First-principles data

Cd2BeSeTe2 (No. 156)
functional: PET-OMAD-S (machine-learned potential)
lowest optical phonon at the zone centre (negative if imaginary): 12.96 cm⁻¹

Sr2ScRuO6 (No. 225)
functional: MACE-MPA-0 (machine-learned potential)
remark: not the ground state
lowest optical phonon at the zone centre (negative if imaginary): -123.6 cm⁻¹

TiPtS3Se (No. 156)
functional: r²SCAN+D3(BJ)
lowest optical phonon at the zone centre (negative if imaginary): 21.47 cm⁻¹

YGaTe2 (Amm2)
functional: r²SCAN
remark: doubtful: this method may have relaxed the cell to another structure than the given one
lowest optical phonon at the zone centre (negative if imaginary): 52.04 cm⁻¹

TaNbN2 (Pmma)
functional: PET-OMat-S (machine-learned potential)
lowest optical phonon at the zone centre (negative if imaginary): 138.1 cm⁻¹

TaGe2 (P6222), +0.75% shear strain between [0001] and [1-100]
functional: r²SCAN
lowest optical phonon at the zone centre (negative if imaginary): 73.13 cm⁻¹

RbLiTeI6 (No. 149)
functional: HISS
lowest optical phonon at the zone centre (negative if imaginary): 22.13 cm⁻¹

Mo2Ru3Ni (No. 187), +2.25% [11-20]/[1-100] shear strain
functional: GGA-PBEsol
lowest optical phonon at the zone centre (negative if imaginary): 67.49 cm⁻¹

wurtzite InSb, uniaxial [0001] strain of +1.5%
functional: r²SCAN
lowest optical phonon at the zone centre (negative if imaginary): 33.14 cm⁻¹

TaFe2In (No. 225)
functional: r²SCAN
lowest optical phonon at the zone centre (negative if imaginary): 170.1 cm⁻¹

CoIr5 (P4/mmm)
functional: GGA-PBEsol
lowest optical phonon at the zone centre (negative if imaginary): 84.41 cm⁻¹

ordered Ba0.5Sr1.5MgAs2 (No. 8), uniaxial [001] strain of +1.5%
functional: r²SCAN
lowest optical phonon at the zone centre (negative if imaginary): 66.90 cm⁻¹
mean electronic relative permittivity: 7.617
long-wavelength refractive index (mean over directions): 2.760